Calculated properties

Crystal & Symmetry & Method & Result \\
\hline
TiTa$_{5}$Ir$_{2}$ & P-4m2 & DFT (r2SCAN) & shear modulus G 125 GPa; Young's modulus 321 GPa; Poisson's ratio 0.28; D$_{calc}$ 16.6 g/cm^3; hydrostatic bulk modulus 247 GPa; universal elastic anisotropy (A$_{U}$) 0.42 \\
Ti$_{5}$Sb$_{3}$P & P6$_{3}$/mcm & DFT (r2SCAN) & formation energy -0.7 eV per atom \\